r2SCAN predicts that Mg2(BO3)F in Pnma (at 300 K) has a frequency below which phonons contribute 50% of κL of 110 cm⁻¹ and a frequency below which phonons contribute 90% of κL of 264 cm⁻¹.

r2SCAN + SOC predicts that hole transport in Ba2Y2O5 in P4/mmm has a thermoelectric power at 300 K and a carrier density of 1e+18 cm⁻³ of 591 μV/K, a thermoelectric power at 300 K and a carrier density of 1e+19 cm⁻³ of 393 μV/K, a thermoelectric power at 300 K and a carrier density of 1e+20 cm⁻³ of 197 μV/K and a thermoelectric power at 300 K and a carrier density of 1e+21 cm⁻³ of 82 μV/K.

r2SCAN + SOC gives PrCuPb in P63/mmc (remark: The undoped crystal's own electrons and holes change the coefficient by 10 μV/K or more up to 10²¹ per cm³ at 300 K, up to 10²¹ at 600 K and up to 10²¹ at 900 K, and the second set's often at heavier doping and lower temperature too. Those values, of which some even have their sign reversed, hang on the overlap, and on giving electrons and holes the same relaxation time. r2SCAN can close a real gap. In the DFT code and without spin-orbit coupling, HSE06 gives these bands no gap) a σ/τ (undoped, 300 K) of 120 ×10¹⁸ per Ω m s, a σ/τ (undoped, 600 K) of 120 ×10¹⁸ per Ω m s and a σ/τ (undoped, 900 K) of 120 ×10¹⁸ per Ω m s.

r2SCAN+rVV10 predicts that copper selenite in P21/c (at 300 K) has a cubic-to-harmonic force ratio in percent at classical thermal displacements of 16, a percentage contribution of four-phonon processes to the scattering of heat-carrying phonons of 7 and an off-diagonal contribution to lattice thermal conductivity in percent of 8.

HSE06 + SOC gives hole transport in Ag2SeF6 in C2/m a thermoelectric power at 900 K and a carrier density of 1e+18 cm⁻³ of 742 μV/K, a thermoelectric power at 900 K and a carrier density of 1e+19 cm⁻³ of 544 μV/K, a thermoelectric power at 900 K and a carrier density of 1e+20 cm⁻³ of 348 μV/K and a thermoelectric power at 900 K and a carrier density of 1e+21 cm⁻³ of 167 μV/K.

r2SCAN + SOC predicts that K2P2S6 in Immm has an undoped Seebeck coefficient at 900 K of -90 μV/K.

r2SCAN predicts that CaSiTeO6 in P312 has a maximum Pockels coefficient r_max of 1.33 pm/V, a maximum n³r of 8.37 pm/V and a largest electro-optic n³r normalised to the permittivity along the field of 0.85 pm/V.

r2SCAN + SOC gives CB electrons in In5S5Br in Pmn21 a thermoelectric power at 600 K and a carrier density of 1e+18 cm⁻³ of -605 μV/K, a thermoelectric power at 600 K and a carrier density of 1e+19 cm⁻³ of -407 μV/K, a thermoelectric power at 600 K and a carrier density of 1e+20 cm⁻³ of -212 μV/K and a thermoelectric power at 600 K and a carrier density of 1e+21 cm⁻³ of -53 μV/K.

r2SCAN + SOC gives holes in MgSnTe2 in R-3m (remark: The undoped crystal's own electrons and holes change the coefficient by 10 μV/K or more up to 10¹⁹ per cm³ at 300 K, up to 10²⁰ at 600 K and up to 10²⁰ at 900 K, and the second set's often at heavier doping and lower temperature too. Those values, of which some even have their sign reversed, hang on the overlap, and on giving electrons and holes the same relaxation time. r2SCAN can close a real gap. HSE06 gives these bands no gap) a thermoelectric power at 300 K and a carrier density of 1e+18 cm⁻³ of -62 μV/K, a thermoelectric power at 300 K and a carrier density of 1e+19 cm⁻³ of -47 μV/K and a thermoelectric power at 300 K and a carrier density of 1e+20 cm⁻³ of 40 μV/K.

r2SCAN+U gives BaVO3 in P1 a total magnetic moment per atom of 0.00 μB/atom.

PBEsol + SOC predicts that Hf2C in Fd-3m has a highest phonon energy ħω_max of 84 meV.

r2SCAN+rVV10 gives BaGa2Se2S2 in Cccm (at 300 K) a cubic-to-harmonic force ratio in percent at classical thermal displacements of 19, a percentage contribution of four-phonon processes to the scattering of heat-carrying phonons of 8 and an off-diagonal contribution to lattice thermal conductivity in percent of 4.